Simulation summary

| crystal | space group | functional | result |
|---|---|---|---|
| Zn6Pd3La2 | P-62m | r2SCAN meta-GGA | ⟨q_Bader⟩(La) 1.57 e; ⟨q_Bader⟩(Pd) -1.05 e; ⟨q_Bader⟩(Zn) 0.00 e |
| FeGdKO3 | Cmcm | r²SCAN+U | ⟨q_Bader⟩(K) 0.84 e; ⟨q_Bader⟩(Gd) 2.10 e; ⟨q_Bader⟩(Fe) 1.22 e; ⟨q_Bader⟩(O) -1.39 e |
| Ga2Y4Ge5 | P2/m | r2SCAN meta-GGA | ⟨q_Bader⟩(Y) 1.62 e; ⟨q_Bader⟩(Ga) -0.77 e; ⟨q_Bader⟩(Ge) -0.99 e |
| Al4NbTi5 | P4/mmm | r2SCAN meta-GGA | ⟨q_Bader⟩(Ti) 0.79 e; ⟨q_Bader⟩(Nb) -0.76 e; ⟨q_Bader⟩(Al) -0.80 e |
| Cu2KCs2Cl6 | C2/m | r²SCAN+U+rVV10 | ⟨q_Bader⟩(Cs) 0.88 e; ⟨q_Bader⟩(K) 0.85 e; ⟨q_Bader⟩(Cu) 0.75 e; ⟨q_Bader⟩(Cl) -0.69 e |
| InTl4K3I8 | R-3m | r²SCAN+rVV10 | ⟨q_Bader⟩(K) 0.82 e; ⟨q_Bader⟩(Tl) 0.60 e; ⟨q_Bader⟩(In) 0.63 e; ⟨q_Bader⟩(I) -0.69 e |
| PbAg2SrCl8 | P-1 | r²SCAN+rVV10 | ⟨q_Bader⟩(Ag) 0.85 e; ⟨q_Bader⟩(Sr) 1.65 e; ⟨q_Bader⟩(Pb) 1.38 e; ⟨q_Bader⟩(Cl) -0.59 e |
| RhVNb2 | P42/mmc | r2SCAN meta-GGA | ⟨q_Bader⟩(Nb) 0.61 e; ⟨q_Bader⟩(V) 0.63 e; ⟨q_Bader⟩(Rh) -1.85 e |
| WZrSi | Pnma | r2SCAN meta-GGA | ⟨q_Bader⟩(Zr) 1.45 e; ⟨q_Bader⟩(W) -0.25 e; ⟨q_Bader⟩(Si) -1.21 e |
| Ag6Pd2Mg | C2/m | r2SCAN meta-GGA | ⟨q_Bader⟩(Mg) 1.59 e; ⟨q_Bader⟩(Pd) -0.51 e; ⟨q_Bader⟩(Ag) -0.09 e |
| OsRb2Br4Cl2 | C2/m | r²SCAN+rVV10 | ⟨q_Bader⟩(Rb) 0.86 e; ⟨q_Bader⟩(Os) 1.29 e; ⟨q_Bader⟩(Br) -0.50 e; ⟨q_Bader⟩(Cl) -0.51 e |
| Pd2RuLa4 | C2/m | r2SCAN meta-GGA | ⟨q_Bader⟩(La) 1.16 e; ⟨q_Bader⟩(Ru) -1.70 e; ⟨q_Bader⟩(Pd) -1.48 e |
| Cu2Ca3O5 | Immm | r2SCAN meta-GGA | ⟨q_Bader⟩(Ca) 1.56 e; ⟨q_Bader⟩(Cu) 0.98 e; ⟨q_Bader⟩(O) -1.33 e |
| PdBaO3 | P63cm | r2SCAN meta-GGA | ⟨q_Bader⟩(Ba) 1.64 e; ⟨q_Bader⟩(Pd) 1.38 e; ⟨q_Bader⟩(O) -1.01 e |
| Pd7Au3In | P1 | r2SCAN meta-GGA | ⟨q_Bader⟩(Pd) -0.06 e; ⟨q_Bader⟩(Au) -0.16 e; ⟨q_Bader⟩(In) 0.91 e |
| Cs2AuCl | Cmcm | r²SCAN+rVV10 | ⟨q_Bader⟩(Cs) 0.80 e; ⟨q_Bader⟩(Au) -0.74 e; ⟨q_Bader⟩(Cl) -0.85 e |
| Gd2Ge2O7 | P41212 | r2SCAN meta-GGA | ⟨q_Bader⟩(Gd) 2.23 e; ⟨q_Bader⟩(Ge) 2.47 e; ⟨q_Bader⟩(O) -1.34 e |
| WMnSrBaO6 | F-43m | r²SCAN+U | ⟨q_Bader⟩(Ba) 1.60 e; ⟨q_Bader⟩(Sr) 1.67 e; ⟨q_Bader⟩(Mn) 1.57 e; ⟨q_Bader⟩(W) 3.17 e; ⟨q_Bader⟩(O) -1.33 e |
| ZnCuMn4N2 | Amm2 | r2SCAN meta-GGA | ⟨q_Bader⟩(Mn) 0.94 e; ⟨q_Bader⟩(Cu) -0.39 e; ⟨q_Bader⟩(Zn) -0.25 e; ⟨q_Bader⟩(N) -1.56 e |
| Zn3PdZr2 | Fmmm | r2SCAN meta-GGA | ⟨q_Bader⟩(Zr) 1.26 e; ⟨q_Bader⟩(Pd) -1.17 e; ⟨q_Bader⟩(Zn) -0.45 e |
| C10H10Br8N2Sn | P-1 | r²SCAN+rVV10 | ⟨q_Bader⟩(N) -1.34 e; ⟨q_Bader⟩(H) 0.21 e; ⟨q_Bader⟩(Sn) 1.81 e; ⟨q_Bader⟩(C) 0.20 e; ⟨q_Bader⟩(Br) -0.41 e |
| Hf2ZrInC | P4/mmm | r2SCAN meta-GGA | ⟨q_Bader⟩(Hf) 1.28 e; ⟨q_Bader⟩(Zr) 1.33 e; ⟨q_Bader⟩(In) -1.47 e; ⟨q_Bader⟩(C) -2.44 e |
| Hf3Si | Pm-3m | r2SCAN meta-GGA | ⟨q_Bader⟩(Hf) 0.59 e; ⟨q_Bader⟩(Si) -1.76 e |
| K2Tl3InCl6 | C2/m | r²SCAN+rVV10 | ⟨q_Bader⟩(K) 0.85 e; ⟨q_Bader⟩(Tl) 0.72 e; ⟨q_Bader⟩(In) 0.78 e; ⟨q_Bader⟩(Cl) -0.77 e |